Calculated properties

Compound & Symmetry & Functional & Bulk resistivity at room temperature [uOhm cm] \\
\hline
rhombohedral C4MoTi6W & #160 & DFT (r2SCAN) & 51.0 \\